Calculated properties

Task: estimate the r2SCAN+rVV10 result for the band of the Si-O stretch of OH bonded to Hf and Si (one mode per cell) at the reacting site after the step O-H* + HfCl4 → O-HfCl3* + HCl on (101) surface of α-cristobalite SiO₂ with 4.9 Q³ silanols/nm² (supercell cross-section 1.6 nm²) (remark: such values missed their lab check in r2SCAN+rVV10; the product may have lower forms; less sure, as it couples to atoms that were held).
Answer: harmonic wavenumber 829 cm-1 and harmonic wavenumber with deuterium substituted for hydrogen 809 cm-1

Task: estimate the rev-vdW-DF2 result for the band of the symmetric Si-C stretch of CH3 bonded to Si (mixed with the symmetric Si-N stretch of NH bonded to two Si; 2 modes per cell) at the reacting site after the step N-H* + SiMe3(NMe2) → N-SiMe2(NMe2)* + CH4 on β-Si₃N₄(0001) covered with NH₂ (6.0 nm⁻²) and NH (6.0 nm⁻²) (supercell cross-section 1.5 nm²) (remark: such values missed their lab check in r2SCAN+rVV10; the product may have lower forms).
Answer: intensity-weighted centroid of the harmonic frequencies 673 cm-1

Task: estimate the rev-vdW-DF2 result for the band of the symmetric Mo-C stretch of CH3 bonded to three Mo (mixed with the rock of CH3 bonded to three Mo; one mode per cell) at the reacting site before the step Me* → CH2* + H* (earlier: Me is adsorbed alone) on Mo(110) with no preadsorbed species (supercell cross-section 1.1 nm²) (remark: such values missed their lab check in r2SCAN+rVV10).
Answer: harmonic wavenumber 391 cm-1

Q: What does r2SCAN+rVV10 give for a gain peak (mostly the umbrella of CH3 bonded to three Ru) in the infrared difference spectrum (after less before, reacting groups only, field normal to the surface, 20 cm-1 line width) of the step AlMe3 → AlMe2* + Me* on Ru(0001), with a quarter layer of O in hcp hollows (2×2) (supercell cross-section 1.0 nm²) (remark: such values missed their lab check in r2SCAN+rVV10; the product may have lower forms)?
A: The harmonic wavenumber is 1263 cm-1.